ScTiB₄ (P6/mmm) by DFT-PBEsol → density of states N(E) averaged over approximately EF ± 0.2 eV 0.251 states/eV per atom, shear modulus (VRH average) 239.8 GPa, isotropic Young's modulus in the Voigt–Reuss–Hill (VRH) scheme 533.8 GPa, stiffness matrix element C11 603.1 GPa, stiffness matrix element C12 53.31 GPa, stiffness matrix element C13 87.65 GPa